r²SCAN gives Ba3HgN2O in P4/mmm a volume of 23 Å³/atom.
LDA predicts that cubic antiperovskite Ca3AuN has a calculated band gap of 0.0 eV.
rMS-RPBEl predicts that Si5C3 in R3m (+2% uniaxial strain along [0001], other dimensions held) has a density of states within about 0.2 eV of the Fermi level of 0.165 states/eV per atom.
HISS gives Ca10CuAg in I4/mmm (+2.4% biaxial strain in the (110) plane, other dimensions held) a density of states within about 0.4 eV of the Fermi level of 0.793 states/eV per atom, an energy relative to the unstrained cell of 6.585 meV/atom and a mean in-plane stress, positive in tension of 1.065 GPa.